DFT results

crystal & symmetry & system & functional & average outward displacement of the defect's nearest neighbors [angstrom] & maximum atomic displacement in the host lattice [angstrom] \\
\hline
N₈Si₅Zr & No. 82 & neutral N-site vacancy (next to 3 Si), 28-atom cell & DFT-PBE & 0.009 & 0.185 \\
BrClNa₆O₂ & No. 225 & neutral Na-site vacancy, 40-atom cell & DFT-r2SCAN & 0.107 & 0.168 \\
In₃GaAl₂N₆ (indium gallium aluminum nitride) & No. 156 & neutral N-site vacancy (site 2 of 6), 36-atom cell & DFT-r2SCAN & 0.039 & 0.057 \\
Y₂AlSi₂ (yttrium aluminum silicide) & No. 12 & neutral Y-on-Al antisite, under +1.5% of biaxial strain in the (001) plane, 35-atom cell & DFT-PBEsol & 0.099 & 0.103 \\